Simulation summary

Crystal, Space group, System, Theory, Calculated lowest direct band-gap energy E_dir [eV], Energy difference ΔE with respect to the unstrained lattice [meV atom⁻¹], Mean in-plane normal stress in the tension-positive convention [GPa]
Cd₄SSe₃, R3m, +1% (0001) biaxial strain, HSE06 hybrid DFT, 1.526, 1.576, 0.893